{"compound": "gas-phase ligand exchange Ru(CH3)Cp(CO)2 + Al(CH3)3 → Ru(CH3)2(CO)2 + Al(CH3)2Cp", "method": "transition-state theory with Eckart tunneling on PBE0-D3(BJ)//ωB97X-D3(BJ)", "remark": "not checked against measurements; in ωB97M-V at 300 °C it's limited by the products' separation, so only an upper bound", "log10 of the high-pressure-limit rate constant (cm³ molecule⁻¹ s⁻¹) at 100 °C": -35.6, "log10 of the high-pressure-limit rate constant (cm³ molecule⁻¹ s⁻¹) at 200 °C": -29.6, "log10 of the high-pressure-limit rate constant (cm³ molecule⁻¹ s⁻¹) at 300 °C": -25.8, "log10 of the high-pressure-limit rate constant (cm³ molecule⁻¹ s⁻¹) at 400 °C": -23.7}
{"compound": "gas-phase silylation Rh(MeCp)(chd) + SiH4 → Rh(SiH3)(chd) + MeCpH", "system": "MeCpH: 1-methylcyclopentadiene, chd: 1,3-cyclohexadiene", "method": "transition-state theory with Eckart tunneling on PBE0-D3(BJ)//ωB97X-D3(BJ)", "remark": "not checked against measurements; part of the path wasn't followed, so the barrier may be higher; a far lower saddle may exist; another path may be far faster", "log10 of the high-pressure-limit rate constant (cm³ molecule⁻¹ s⁻¹) at 100 °C": -32.7, "log10 of the high-pressure-limit rate constant (cm³ molecule⁻¹ s⁻¹) at 200 °C": -27.0, "log10 of the high-pressure-limit rate constant (cm³ molecule⁻¹ s⁻¹) at 300 °C": -23.5, "log10 of the high-pressure-limit rate constant (cm³ molecule⁻¹ s⁻¹) at 400 °C": -21.6}
{"compound": "gas-phase proton-transfer reaction Rh(CH2CHCH2)(CO)2 + HBr → RhBr(CO)2 + CH3CHCH2", "method": "transition-state theory with Eckart tunneling on PW6B95-D3(BJ)//ωB97X-D3(BJ)", "remark": "the same calculation in ωB97M-V missed its lab check on rates", "log10 of the high-pressure-limit rate constant (cm³ molecule⁻¹ s⁻¹) at 100 °C": -20.1, "log10 of the high-pressure-limit rate constant (cm³ molecule⁻¹ s⁻¹) at 200 °C": -18.8, "log10 of the high-pressure-limit rate constant (cm³ molecule⁻¹ s⁻¹) at 300 °C": -17.8, "log10 of the high-pressure-limit rate constant (cm³ molecule⁻¹ s⁻¹) at 400 °C": -17.2}
{"compound": "formation of Al(CH2)(CH3)2 and OH from Al(CH3)3 and a free O atom via gas-phase abstraction", "method": "transition-state theory with Eckart tunneling on CCSD(T)//ωB97X-D3(BJ)", "remark": "this method's rates of abstraction were about tenfold off measurements; in ωB97M-V at 300 °C it's limited by collisions, so only an upper bound; overstated, as the saddle lies below the reactants; the pair may be trapped as a complex", "log10 of the high-pressure-limit rate constant (cm³ molecule⁻¹ s⁻¹) at 100 °C": -9.2, "log10 of the high-pressure-limit rate constant (cm³ molecule⁻¹ s⁻¹) at 200 °C": -9.2, "log10 of the high-pressure-limit rate constant (cm³ molecule⁻¹ s⁻¹) at 300 °C": -9.1, "log10 of the high-pressure-limit rate constant (cm³ molecule⁻¹ s⁻¹) at 400 °C": -9.1}
{"compound": "gas-phase protolysis ScCp2Cl + N2H4 → Sc(NH2NH)CpCl + CpH", "method": "transition-state theory with Eckart tunneling on r2SCAN-D4//ωB97X-D3(BJ)", "remark": "the same calculation in ωB97M-V missed its lab check on rates", "log10 of the high-pressure-limit rate constant (cm³ molecule⁻¹ s⁻¹) at 100 °C": -19.1, "log10 of the high-pressure-limit rate constant (cm³ molecule⁻¹ s⁻¹) at 200 °C": -18.3, "log10 of the high-pressure-limit rate constant (cm³ molecule⁻¹ s⁻¹) at 300 °C": -17.7, "log10 of the high-pressure-limit rate constant (cm³ molecule⁻¹ s⁻¹) at 400 °C": -17.2}
{"compound": "the gas-phase protolysis GeH4 + HN(CH3)2 → GeH3N(CH3)2 + H2", "method": "transition-state theory with Eckart tunneling on r2SCAN-D4//ωB97X-D3(BJ)", "remark": "the same calculation in ωB97M-V missed its lab check on rates", "log10 of the high-pressure-limit rate constant (cm³ molecule⁻¹ s⁻¹) at 100 °C": -36.1, "log10 of the high-pressure-limit rate constant (cm³ molecule⁻¹ s⁻¹) at 200 °C": -31.3, "log10 of the high-pressure-limit rate constant (cm³ molecule⁻¹ s⁻¹) at 300 °C": -28.1, "log10 of the high-pressure-limit rate constant (cm³ molecule⁻¹ s⁻¹) at 400 °C": -25.8}
{"compound": "the gas-phase ligand exchange MoF5 + SiCl4 → MoClF4 + SiCl3F", "method": "transition-state theory with Eckart tunneling on PBE0-D3(BJ)//ωB97X-D3(BJ)", "remark": "not checked against measurements", "log10 of the high-pressure-limit rate constant (cm³ molecule⁻¹ s⁻¹) at 100 °C": -20.4, "log10 of the high-pressure-limit rate constant (cm³ molecule⁻¹ s⁻¹) at 200 °C": -19.3, "log10 of the high-pressure-limit rate constant (cm³ molecule⁻¹ s⁻¹) at 300 °C": -18.5, "log10 of the high-pressure-limit rate constant (cm³ molecule⁻¹ s⁻¹) at 400 °C": -18.0}
{"compound": "gas-phase proton-transfer reaction Ga(C2H5)(CH3O)2 + CH3OH → Ga(CH3O)3 + C2H6", "method": "transition-state theory with Eckart tunneling on r2SCAN-D4//ωB97X-D3(BJ)", "remark": "the same calculation in ωB97M-V missed its lab check on rates", "log10 of the high-pressure-limit rate constant (cm³ molecule⁻¹ s⁻¹) at 100 °C": -20.7, "log10 of the high-pressure-limit rate constant (cm³ molecule⁻¹ s⁻¹) at 200 °C": -19.5, "log10 of the high-pressure-limit rate constant (cm³ molecule⁻¹ s⁻¹) at 300 °C": -18.7, "log10 of the high-pressure-limit rate constant (cm³ molecule⁻¹ s⁻¹) at 400 °C": -18.0}